Simulation summary

HfRuGa<sub>5</sub> (P4/mmm), W<sub>Hf</sub> defect, 1 in 4
functional: OFR2
remark: doubtful: it includes the strain energy of another functional's geometry
ΔE<sub>sub</sub>: 2.69 eV

TiSn3SSe7 (Pm), As substituting for Se (site 3 of 7), 1 in 14
functional: HSE06+D3(BJ)
ΔE<sub>sub</sub>: 1.83 eV

CsAuZnTe<sub>2</sub> (C2/m), Hg<sub>Zn</sub> defect, 1 in 6
functional: OFR2
remark: doubtful: it includes the strain energy of another functional's geometry
ΔE<sub>sub</sub>: 0.68 eV

B2 IrAl (Pm-3m), As substituting for Ir, 1 in 16
functional: r2SCAN+SOC
ΔE<sub>sub</sub>: 3.91 eV

Zr<sub>2</sub>NbRh (P4/mmm), Pd<sub>Rh</sub> defect, 1 in 8
functional: HSE06
ΔE<sub>sub</sub>: 0.32 eV

LiSbS (P2<sub>1</sub>/m), O<sub>S</sub> defect, 1 in 8
functional: MACE-MPA-0 (machine-learned potential)
ΔE<sub>sub</sub>: -1.50 eV

Ni<sub>6</sub>Cu<sub>3</sub>Sn<sub>2</sub>Sb (P-3m1), Pd<sub>Ni</sub> defect (next to 4 Cu, 1 Sb and 3 Sn), 1 in 24
functional: HSE06
ΔE<sub>sub</sub>: -0.55 eV

Zn<sub>2</sub>SiO<sub>4</sub>-V, Se<sub>O</sub> defect (site 1 of 4), 1 in 16
functional: r2SCAN+rVV10
remark: doubtful: it includes the strain energy of another functional's geometry
ΔE<sub>sub</sub>: 6.04 eV

LiSrBi (P4/nmm), Cd<sub>Li</sub> defect, 1 in 8
functional: HSE06
remark: doubtful: it includes the strain energy of another functional's geometry
ΔE<sub>sub</sub>: 1.47 eV

NbRh (Pmma), Ti<sub>Nb</sub> defect (site 2 of 2), 1 in 12
functional: LDA
remark: doubtful: it includes the strain energy of another functional's geometry
ΔE<sub>sub</sub>: -0.31 eV

β-GaTe, Sn<sub>Te</sub> defect, 1 in 16
functional: LDA
remark: doubtful: it includes the strain energy of another functional's geometry
ΔE<sub>sub</sub>: 1.74 eV

bcc W, Bi<sub>W</sub> defect, 1 in 32
functional: LDA
remark: doubtful: it includes the strain energy of another functional's geometry
ΔE<sub>sub</sub>: 3.25 eV

Ba<sub>6</sub>SSe<sub>5</sub> (C2/m), Cl<sub>Se</sub> defect (site 2 of 3), 1 in 20
functional: HSE06
ΔE<sub>sub</sub>: 0.26 eV

Sr<sub>3</sub>ScTi<sub>2</sub>O<sub>9</sub> (P-3m1), F<sub>O</sub> defect (next to 2 Ti), 1 in 18
functional: SCAN+rVV10
remark: doubtful: it includes the strain energy of another functional's geometry
ΔE<sub>sub</sub>: -3.26 eV

TaMoN (P4/nmm), Ca substituting for Ta, 1 in 8
functional: PBEsol
ΔE<sub>sub</sub>: 0.48 eV

Sc<sub>2</sub>VNi<sub>9</sub> (P4/mmm), Nb<sub>V</sub> defect, 1 in 4
functional: PBEsol
ΔE<sub>sub</sub>: -0.23 eV